Within DD-PBE0 on HSE06 geometries, Mg on Zn's site next to a vacancy of Zn in wurtzite ZnO in P63mc (charge -1, spin 1/2, about Cs symmetry, nucleus: Zn with 4 O at 1.96 to 1.99 Å, 4.81 Å from the atom with the most spin, mean of 2 alike) (remark: the sign means little, as η is near 1) is found to have a ⁶⁷Zn electric quadrupole coupling e²qQ/h of -3.45 MHz.
A Zn–Sn defect pair (Zn_Ga–Sn_In) in indium gallium zinc oxide (InGaZnO4) in P2/m (Ga and Zn ordered in rows, charge +1, spin 1/2, on the In site with 6 O at a mean 2.19 Å, about Cs symmetry, nucleus: Zn with 5 O at 1.96 to 2.19 Å, 2.07 Å from the atom with the most spin, mean of 2 alike) was studied in HSE06 hybrid DFT, where its ⁶⁷Zn electric quadrupole coupling e²qQ/h equals 19.0 MHz, its η_EFG equals 0.31, its ∫(ρ↑ − ρ↓) dV over the atom's Voronoi cell equals -0.002 electrons, its s contribution to the site's PAW-sphere spin magnetisation equals -0.003 electrons, its local p-channel spin population (PAW-sphere projection) equals -0.005 electrons and its d contribution to the site's PAW-sphere spin magnetisation equals 0.005 electrons.